Ga₂SbB₃N₆ [P3m1] by DFT-PBE => heat of formation -0.10 eV/atom
InAlS₃ [P6₃/mmc] by DFT (LDA) => heat of formation -0.87 eV/atom
HfMoN2 [P3m1] by PET-OMat-S (machine-learned potential) => heat of formation -0.89 eV/atom
Cs₂Mn₄Zn₂O₇ [P4₂/mnm] by PBE+U => heat of formation -1.76 eV/atom
WMn [Cmmm] by PET-OMat-S (machine-learned potential) => heat of formation 0.11 eV/atom
HgZnTe₂ [P3m1] by DFT-PBEsol => heat of formation -0.24 eV/atom
Ga₃AlN₂Sb₂ [Pmm2] by PBE+D3(BJ) (remark: doubtful: it includes the strain energy of another functional's geometry) => heat of formation -0.04 eV/atom
CdHgSSe [P3m1] by DFT-PBEsol => heat of formation -0.40 eV/atom
TiNiGa [P6̄2m] by DFT (LDA) (remark: doubtful: it includes the strain energy of another functional's geometry) => heat of formation -0.61 eV/atom
CuCrTiSe4 [Ima2] by DFT-PBE (remark: doubtful: it includes the strain energy of another functional's geometry) => heat of formation -0.70 eV/atom
Mn₂SeTe [P4̄m2] by DFT-PBEsol (remark: not the ground state) => heat of formation 0.00 eV/atom
Ba₂SnTiO₆ [P4/mmm] by vdW-DF-cx (remark: doubtful: it includes the strain energy of another functional's geometry) => heat of formation -3.03 eV/atom
Ag₂AlBZrO₆ [R3m] by RPBE => heat of formation -1.81 eV/atom
InGa₂AlO₆ [R3] by DFT-PBEsol (remark: doubtful: it includes the strain energy of another functional's geometry) => heat of formation -2.11 eV/atom
Ta₂N₂PI [Pc] by DFT-PBEsol (remark: doubtful: it includes the strain energy of another functional's geometry) => heat of formation -0.65 eV/atom
RhCo₇ [C2/m] by DFT-PBEsol => heat of formation 0.05 eV/atom
SnSi₄Ge₅ [Cm] by DFT-r2SCAN (remark: doubtful: it includes the strain energy of another functional's geometry) => heat of formation 0.05 eV/atom
PdCoGeSi [Pmn21] by DFT-PBEsol (remark: doubtful: it includes the strain energy of another functional's geometry) => heat of formation -0.45 eV/atom
Sb₂WO₆ [Aea2] by DFT-r2SCAN (remark: doubtful: it includes the strain energy of another functional's geometry) => heat of formation -1.82 eV/atom
GeSnO₄ [P2₁/m] by SevenNet-0 (machine-learned potential) => heat of formation -1.58 eV/atom
AuYO2 [P3m1] by DFT-PBE => heat of formation -1.64 eV/atom
Ba₂LiScO₄ [P4/mmm] by DFT-PBEsol => heat of formation -2.75 eV/atom
Ti6IrAu [Pm-3] by DFT-PBEsol => heat of formation -0.49 eV/atom
NaP [P4/mmm] by SCAN => heat of formation -0.14 eV/atom
Pt₂Sb₃ [P6₃/mmc] by WC (remark: doubtful: it includes the strain energy of another functional's geometry) => heat of formation -0.30 eV/atom
PbSi₄C₅ [P3m1] by DFT (LDA) (remark: doubtful: it includes the strain energy of another functional's geometry) => heat of formation 0.27 eV/atom
Pb3SeTe2 [C2/m] by DFT-r2SCAN => heat of formation -0.56 eV/atom
wurtzite CuCl by PBE+D3(BJ) => heat of formation -0.38 eV/atom [measured: CuCl (zincblende, F-43m): formation enthalpy = -134.7 kJ/mol (298 K)]
Mn₆ZnGaC₂ [P4/mmm] by SCAN (remark: doubtful: it includes the strain energy of another functional's geometry) => heat of formation -0.02 eV/atom
Cr₃SiP [P4̄2₁m] by PET-OMat-S (machine-learned potential) => heat of formation 0.09 eV/atom
Pb₃Ge₂S₅ [R3̄m] by DFT-PBEsol => heat of formation -0.41 eV/atom
MgZnO2 [Pm] by DFT-PBEsol (remark: doubtful: it includes the strain energy of another functional's geometry) => heat of formation -2.05 eV/atom